formula; space group; system; theory; remark; result
Sr3RhSn3; #12; -; r2SCAN+rVV10; -; "elongation of the Wulff shape 1.12; flatness of the equilibrium crystal habit 1.271; area fraction of the dominant facet family in the Wulff shape 34 %; mean surface energy of the equilibrium morphology 0.73 J/m^2; nanoparticle formation energy (size 5 nm) -0.561 eV atom⁻¹; sphericity of the equilibrium crystal shape 0.90"
mercuric tungstate; #15; -; HSE; -; calculated E_gap 3.64 eV
NbWB2; Amm2; (111) surface; r²SCAN; -; surface energy per unit area 2.79 J/m^2
Ba2Sn(AsO4)2; #166; -; r²SCAN; -; net magnetic moment μ 0.00 Bohr magnetons per atom
Ta4C3N; #221; -; r²SCAN; -; "theoretical density 14.63 g/cc; energy relative to competing phases 81 meV/atom; cohesive energy Ec 8.21 eV atom⁻¹; N(EF) 0.33 per eV per atom"
YNb15B16; #35; -; r²SCAN; -; K0 256 GPa
Mg2HgS3; #43; -; HSE; -; calculated minimum vertical gap between the valence and conduction bands 2.78 eV
(11-20) TmBiTe3 surface; #160; -; r2SCAN+U+rVV10; -; surface energy per unit area 0.72 J/m^2
(1 0 1) Pt3Ge surface; #140; -; r²SCAN; -; work function Φ 5.32 eV
CdAl2O4; R-3; -; r²SCAN; -; net magnetic moment μ 0.00 Bohr magnetons per atom
SrGa2Br6; #146; -; r²SCAN; -; volume per atom 37.2 A^3/atom
Ca7AlRu16O48; Cm; -; r²SCAN; the magnetic order is undecided; "site magnetic moment (max.) 1.43 μB; μ_0M_s 0.15 T; energy gain of the FM state over the most stable alternative spin configuration -117 meV per magnetic atom"
Sc3SiTe2; #166; -; r²SCAN; -; K0 70 GPa
Cs5AsS4Cl2; #38; -; r²SCAN; -; electronic dielectric permittivity εel (r2SCAN meta-GGA) 2.90
(10-11) TaSe7F48 surface; #148; -; r2SCAN+rVV10; -; surface energy per unit area 0.06 J/m^2
MnGe; P213; -; r²SCAN; -; E_f -0.07 eV atom⁻¹